First-principles data

monoclinic P21/c ZrO$_{2}$ co-doped with Ge (6.25%) and Ti (6.25%) on the cation sublattice, stress-free, one quasi-random Zr28Ge2Ti2O64 cell
functional: LDA
remark: not checked against measurements
pseudocubic short-axis length: 5.051 Å
second-longest pseudocubic lattice parameter: 5.113 Å
long-axis lattice parameter of the pseudocubic cell: 5.247 Å

polar orthorhombic (Pca21) HfO2 with Y on 12.5% of the cation sites and compensating vacancies on 3.12% of the O sites, clamped to the polar phase's (001) plane at -2% biaxial strain, in its own lowest orientation, one quasi-random Hf28Y4O62 cell
functional: r2SCAN
remark: not checked against measurements
pseudocubic short-axis length: 4.967 Å
second-longest pseudocubic lattice parameter: 5.156 Å
long-axis lattice parameter of the pseudocubic cell: 5.296 Å

Hf$_{0.5}$Zr$_{0.5}$O$_{2}$:Zn (Pca2₁, 3.12% cation-site substitution, 1.56% of O sites vacant for charge balance), clamped to the polar phase's (001) plane at -2% biaxial strain, in its own lowest orientation, one quasi-random Zr16Hf15ZnO63 cell
functional: PBEsol
remark: not checked against measurements
pseudocubic short-axis length: 4.932 Å
second-longest pseudocubic lattice parameter: 5.131 Å
long-axis lattice parameter of the pseudocubic cell: 5.258 Å

HfO$_{2}$:Sr (Pca2₁, 3.12% cation-site substitution, 1.56% of O sites vacant for charge balance), clamped to the polar phase's (001) plane at +2% biaxial strain, in its own lowest orientation, one quasi-random Hf31SrO63 cell
functional: PBEsol
remark: not checked against measurements
pseudocubic short-axis length: 4.968 Å
second-longest pseudocubic lattice parameter: 5.123 Å
long-axis lattice parameter of the pseudocubic cell: 5.345 Å